When Hf2TiMoSi4 (space group No. 47) is calculated with DFT-LDA (remark: doubtful: it includes the strain energy of another functional's geometry), the E_f is -0.42 eV/atom.

When a 2D sheet of Hf2ZrSe6 is calculated with r²SCAN (remark: doubtful: it includes the strain energy of another functional's geometry), the E_f is -1.54 eV/atom.

When LaMnCo (space group No. 74) is calculated with GGA-PBEsol (remark: doubtful: it includes the strain energy of another functional's geometry), the E_f is 0.08 eV/atom.

When GaInAl2O6 (space group No. 164) is calculated with GGA-PBEsol, the E_f is -2.42 eV/atom.

When ordered Cd0.25Zn0.75O (space group No. 123) is calculated with r²SCAN, the E_f is -1.39 eV/atom.

We ran GGA-PBE on K2NiF4-type Ba2RuO4 and found that its E_f is -2.02 eV/atom.

We ran rev-vdW-DF2 on MoH (space group No. 131) and found that its E_f is 0.19 eV/atom.

When Ba2ZrTiO6 (space group No. 123) is calculated with GGA-PBEsol (remark: doubtful: it includes the strain energy of another functional's geometry), the E_f is -3.26 eV/atom.

When Fe5PtNi4 (space group No. 123) is calculated with DFT-LDA (remark: doubtful: it includes the strain energy of another functional's geometry), the E_f is 0.00 eV/atom.

When Pb2BiNbO6 (space group No. 38) is calculated with AM05, the E_f is -1.64 eV/atom.

We ran GGA-PBEsol on ThZn4C4 (space group No. 87) and found that its E_f is 0.74 eV/atom.

When Mo5B6 (space group No. 65) is calculated with GGA-PBE (remark: doubtful: it includes the strain energy of another functional's geometry), the E_f is -0.47 eV/atom.

We ran MACE-MPA-0 (machine-learned potential) on Cu2InAlS4 (space group P-3m1) and found that its E_f is -0.53 eV/atom.

We ran r2SCAN+rVV10 on pyrochlore Lu2Ge2O7 and found that its E_f is -2.92 eV/atom.

When La2TiGaO6 (space group P4/mmm) is calculated with GGA-PBE (remark: doubtful: it includes the strain energy of another functional's geometry), the E_f is -2.81 eV/atom.

We ran PET-OMat-S (machine-learned potential) on Mn5FeGe2 (space group Amm2) and found that its E_f is -0.09 eV/atom.

We ran GGA-PBE on TiPd2Zn (space group No. 123) and found that its E_f is -0.54 eV/atom.

When In2B2P3As (space group No. 25) is calculated with GGA-PBE (remark: doubtful: it includes the strain energy of another functional's geometry), the E_f is 0.09 eV/atom.

When CuBiSCl2 (space group No. 63) is calculated with PBE+D3 (remark: doubtful: it includes the strain energy of another functional's geometry), the E_f is -0.67 eV/atom.

When Ga3AlNAs3 (space group No. 6) is calculated with MS2 (remark: doubtful: it includes the strain energy of another functional's geometry), the E_f is -0.34 eV/atom.

We ran PET-MAD-S 1.6+D3(BJ) (machine-learned potential) on BiSb3SeTe5 (space group No. 160) and found that its E_f is -0.20 eV/atom.

When Ti3Bi (space group No. 194) is calculated with GGA-PBEsol, the E_f is -0.16 eV/atom.

We ran r2SCAN+rVV10 on ZnIn2SiO6 (space group No. 187) (remark: doubtful: it includes the strain energy of another functional's geometry) and found that its E_f is -1.97 eV/atom.

We ran PET-MAD-S 1.6 (machine-learned potential) on ordered Ga0.5Al0.5N (space group No. 160) and found that its E_f is -1.15 eV/atom.

We ran r²SCAN on Zn8S4Se3Te (space group No. 156) and found that its E_f is -0.84 eV/atom.

We ran PET-OMAD-S+D3(BJ) (machine-learned potential) on ordered WS0.75Se1.25 (space group No. 156) (P3m1-ordered, unlike-pair fraction 30%) and found that its E_f is -0.74 eV/atom.

We ran MACE-MPA-0 (machine-learned potential) on Ir2Cu (space group No. 139) and found that its E_f is 0.10 eV/atom.

We ran r²SCAN on Sr2HfRuO6 (space group No. 12) (remark: doubtful: it includes the strain energy of another functional's geometry) and found that its E_f is -2.91 eV/atom.

When TiWCN (space group No. 160) is calculated with DFT-LDA, the E_f is -1.07 eV/atom.

We ran r²SCAN on InAgO (space group Cmme) (remark: doubtful: it relaxed to a cell whose proportions differ from the given one's by over 8%) and found that its E_f is -0.36 eV/atom.

We ran PET-MAD-S 1.6 (machine-learned potential) on HfSe2 (space group Fm-3m) (remark: doubtful: it includes the strain energy of another functional's geometry) and found that its E_f is -1.12 eV/atom.

We ran MACE-MPA-0 (machine-learned potential) on HfSnO4 (space group P21212) and found that its E_f is -2.73 eV/atom.